DFT results

HSE06@PBE gives a free-standing 2D crystal of lead bromide (R3̄m, no. 166) (3 monolayers) an electron affinity of 4.04 eV.